Simulation summary

- SnGeO2 in P4/nmm, -1% uniaxial strain along [100]: r²SCAN+rVV10 atomic volume 15.4 Å³ per atom
- β-vanadium(V) oxide, (001) biaxial strain, ε = -1.2%: HSE06+D3(BJ) min. optical phonon freq. at Γ (imag. as negative) 96.19 cm^-1